Calculated properties

hexagonal intermetallic PrAuSn (space group P63/mmc, no. 194), (0001) slab, top layer a half layer of Pr, then AuSn
functional: r2SCAN
mean in-plane tensile surface stress: -0.1 N/m

monoclinic strontium phosphide SrP3 (space group C2/m, no. 12), (100) slab, top layer P, then 2 P
functional: r2SCAN
mean in-plane tensile surface stress: 1.7 N/m

In3AlN4 (space group Cm), (010) surface, ending in In3AlN4 over In3AlN4
functional: r2SCAN
mean in-plane tensile surface stress: -0.3 N/m

hexagonal intermetallic Zr5Sn3 (space group P63/mcm, no. 193), (10-10) slab, top layer Sn, then Zr
functional: r2SCAN
mean in-plane tensile surface stress: 3.1 N/m